DFT results

## MoIr3 (space group P63/mmc), Ca substituting for Ir, 1 in 18
HSE06 results
electronic DOS in a window of about ±0.4 eV centered on the Fermi energy: 0.512 states/eV per atom

## orthorhombic Cs2Pd3S4 (space group Fmmm, #69), (110) facet, 5.4 Å slab
PBEsol results
electron affinity χ: 3.15 eV

## TaPt9Cu2 (space group P4/mmm), neutral Pt vacancy (site 1 of 4), 24-atom cell
HSE06 results
electronic DOS in a window of about ±0.4 eV centered on the Fermi energy: 0.658 states/eV per atom

## Ge3Bi2S6 (space group R3m), neutral Bi interstitial, 33-atom cell
LDA results
electronic DOS in a window of about ±0.4 eV centered on the Fermi energy: 0.175 states/eV per atom

## BiIn3Sb2Te9 (space group Cm), sheet, 1 layer
rev-vdW-DF2 results
remark: doubtful
electron affinity χ: 4.89 eV

## orthorhombic NbW2Al (space group Immm, #71)
HISS results
remark: doubtful: it relaxed to a cell whose proportions differ from the given one's by over 8%
electronic DOS in a window of about ±0.4 eV centered on the Fermi energy: 0.453 states/eV per atom

## antiperovskite Ca3SnO (space group Pm-3m), Te substituting for Sn, 1 in 7
LAK results
theoretical energy separation between the highest filled and lowest empty states: 0.000 eV

## BiSb7O14 (space group P1)
TPSS results
remark: doubtful
directionally averaged hole effective mass (harmonic mean): 2.104 m₀

## orthorhombic Ti2Ni3 (space group Cmcm, #63), (001) facet, 8.5 Å slab
BEEF-vdW results
E_vac − E_F: 4.40 eV

## cubic Mg3Y (space group Pm-3m, #221), neutral vacant magnesium site, 32-atom host supercell
r²SCAN results
electronic DOS in a window of about ±0.4 eV centered on the Fermi energy: 0.743 states/eV per atom

## Heusler VRu2Ga
LDA results
electronic DOS in a window of about ±0.2 eV centered on the Fermi energy: 0.233 states/eV per atom
mean carrier speed at the Fermi energy: 3.934 10⁵ m/s

## tetragonal CaNbRh2 (space group P4/mmm, #123)
SCAN+rVV10 results
electronic DOS in a window of about ±0.2 eV centered on the Fermi energy: 0.686 states/eV per atom
mean carrier speed at the Fermi energy: 3.003 10⁵ m/s

## Pd7Cu5, slab model of the (100) surface, t_film ≈ 7 Å, surface ∥ parent {10-10}_hex, Li replacing the outermost Cu
r²SCAN results
electronic DOS in a window of about ±0.2 eV centered on the Fermi energy: 1.234 states/eV per atom

## YAlSi, slab model of the (110) surface, around 7 Å in thickness, indices relative to the ordered structure's axes, outermost Al exchanged for Ga
PBEsol results
electronic DOS in a window of about ±0.2 eV centered on the Fermi energy: 0.427 states/eV per atom

## monoclinic ordered Ca2AsBr0.25Cl0.25I0.5 (space group P2/m, #10)
PET-OMat-S (machine-learned potential) results
ΔE_f: -1.55 eV per atom

## NbFe2In (space group Fm-3m), (110) surface, 4.3 Å film
PBEsol results
net magnetization: 0.40 Bohr magnetons per atom

## Ti3Pd3Ge2Si (space group P-62m)
TM results
remark: doubtful: it includes the strain energy of another functional's geometry
ΔE_f: -0.82 eV per atom

## monoclinic TlHfS2Cl (space group P2_1/m, #11)
MACE-MPA-0 (machine-learned potential) results
ΔE_f: -1.40 eV per atom

## orthorhombic AgNi2GaF8 (space group Cmmm, #65), (010) facet, 10.1 Å slab
PBEsol results
surface energy σ: 0.35 J/m^2

## tetragonal ZrFe4Ge2 (space group P4_2/mnm, #136)
HISS results
theoretical energy band gap: 0.00 eV

## hexagonal Sc10Sb3Te3 (space group P-62m, #189), lutetium atom occupying a scandium lattice site (next to 3 Sb, 2 Sc and 3 Te), 1-in-20 replacement
HSE06 results
electronic DOS in a window of about ±0.4 eV centered on the Fermi energy: 0.578 states/eV per atom

## trigonal discandium carbide (Sc2C) (space group P-3m1, #164), (11-20) facet, 8.2 Å slab
r²SCAN results
theoretical energy band gap: 0.00 eV

## monoclinic K2AuIBr4 (space group C2/m, #12)
vdW-DF-cx results
remark: doubtful: it includes the strain energy of another functional's geometry
ΔH_mix relative to K2AuI5 (C2/m) and K2AuBr5 (C2/m): -3.294 meV atom⁻¹

## hexagonal Sc2AuAl3 (space group P6_3/mmc, #194), (10-10) facet, 9.3 Å slab
r²SCAN results
surface energy σ: 1.38 J/m^2